According to r2SCAN+rVV10, a shorted capacitor of tetragonal (P4mm) BaTiO3 (001) between Rh-ended RhAl(001) electrodes (17 cation planes thick, ending in TiO2, CsCl-type RhAl strained to fit the film, abrupt single-domain model, planes counted from the interface that the polarization points away from) (remark: not checked against measurements; the electrode is strained by up to 5.7%) has an out-of-plane polar cation–anion displacement in cation layer 13 of 0.11 angstrom, an out-of-plane polar cation–anion displacement in cation layer 14 of 0.08 angstrom, an out-of-plane polar cation–anion displacement in cation layer 15 of 0.09 angstrom, an out-of-plane polar cation–anion displacement in cation layer 16 of 0.07 angstrom and an out-of-plane polar cation–anion displacement in cation layer 17 of 0.09 angstrom.